Simulation summary

clean Ir(111), surface Ir atom (bonded to 9 Ir, and to C of the adsorbate; 0.1 Å above the adsorbate-free surface's top heavy atom) beside reacted MgCp2 (split into C5H5Mg (on Ir) and C5H5 (on Ir)), areal coverage of 0.98 per square nanometer
functional: r2SCAN ΔSCF on r2SCAN+rVV10 geometries
remark: its lab check passed, but had no case like this; other products may be lower
E_B(Ir 4f7/2) (E_F = 0, calibrated to one experimental line): 60.51 eV
Ir 4f7/2 binding energy shift relative to the substrate peak: -0.30 eV
initial-state part of BE(Ir 4f7/2) − BE(substrate Ir 4f7/2): -0.41 eV
Ir 4f7/2 core-level shift from the substrate line (final-state part only): 0.11 eV